formula  symmetry  theory  valence-band separation Ev1 − Ev2 [eV]
C15H11NO2S  P-1  r2SCAN+rVV10  0.08
RbScCr2O8  C2/m  r2SCAN meta-GGA  0.10
Y3O2F5  Pnma  r2SCAN meta-GGA  0.00
C5H4Br2S4  P21/c  r2SCAN+rVV10  0.00
BaYCuTe2S  Cmcm  r2SCAN+rVV10  0.06
La2Zn2O5  Pnma  r2SCAN meta-GGA  0.00
Rb2AgScI6  Fm-3m  r2SCAN+rVV10  0.00
BaB2O4  Imma  r2SCAN meta-GGA  0.09